Computed values

Compound  Symmetry  Case  Method  Result
Au5In3  Cmcm  Zn replacing In (Zn_In) (7-fold site), 1 out of 12  DFT-PBEsol  lattice parameter a 8.691 Å; b-axis length 7.207 Å; c-axis lattice parameter 9.782 Å; average bond length at the dopant site (7 nearest neighbors) 2.751 Å; volumetric strain based on volume per atom -2.553 %
Ca2Mn2O2SSe  P1  Al substituting for Mn (9-fold site), 1 in 8  hybrid DFT (HSE06)  lattice parameter a 5.868 Å; b-axis length 7.055 Å; c-axis lattice parameter 7.620 Å; average bond length at the dopant site (2 nearest neighbors) 1.768 Å; volumetric strain based on volume per atom -0.710 %
Ta3MoAsP3  Amm2  -  DFT (r2SCAN)  lattice parameter a 3.297 Å; b-axis length 6.669 Å; c-axis lattice parameter 11.53 Å
Y5Si3  P63/mcm  Zr substituting for Y (8-fold site), 1 in 20  DFT (r2SCAN)  lattice parameter a 8.431 Å; c-axis lattice parameter 6.350 Å; average bond length at the dopant site (8 nearest neighbors) 3.000 Å; volumetric strain based on volume per atom -1.346 %
TaWReS6  -  Cl replacing S (Cl_S) (next to 1 Re and 2 W) in a sheet, 1 out of 30  DFT (r2SCAN)  lattice parameter a 3.213 Å; b-axis length 16.63 Å; geometric thickness (center to center of the outermost atoms) 3.333 Å; average bond length at the dopant site (3 nearest neighbors) 2.562 Å; per-atom area change ΔA/A0 0.335 %
Ag5Cu3  P4/mmm  Au replacing Ag (Au_Ag) (site 2 of 3), 1 out of 20  DFT (r2SCAN)  lattice parameter a 2.876 Å; c-axis lattice parameter 14.63 Å; average bond length at the dopant site (13 nearest neighbors) 2.848 Å; volumetric strain based on volume per atom 0.091 %
double perovskite Ba2CdWO6  Fm-3m  Ga replacing Cd (Ga_Cd), 1 out of 4  DFT (r2SCAN)  lattice parameter a 8.281 Å; average bond length at the dopant site (6 nearest neighbors) 2.097 Å; volumetric strain based on volume per atom -2.895 %
HfTiV2Ge2  Cmcm  -  DFT (r2SCAN)  lattice parameter a 5.164 Å; b-axis length 14.17 Å; c-axis lattice parameter 5.165 Å; density 8.321 g/cc; nearest-neighbor distance averaged over all atoms 2.615 Å; average bond length from Ti to its 5 closest atoms 2.669 Å